Task: estimate the r2SCAN on r2SCAN+rVV10 geometries result for a surface F atom (bonded to Al; 0.1 Å below the adsorbate-free surface's top heavy atom; one of 4 alike) beside intact adsorbed BCl3 on (0001) surface of AlN with three fluorine atoms for every four outermost aluminum atoms (adsorption density 1.00 nm⁻²) (remark: the slab has an unscreened polarization field; a bond of the surface opens).
Answer: ground-state QTAIM charge of F -0.85 e, Bader charge of F with the core hole (hole charge included) -0.01 e and CLS_max − CLS_min for F 1s over like atoms (initial state) 0.32 eV

Q: What does RPBE on r2SCAN geometries give for vacancy-mediated migration of Sb in hexagonal NNb (P-6m2, #187) (occupying the N lattice site, associated with a missing N atom) (remark: the same calculation in r2SCAN missed its lab check; a structure wasn't relaxed in its final electronic state)?
A: The Q at fixed vacancy concentration is 3.35 eV.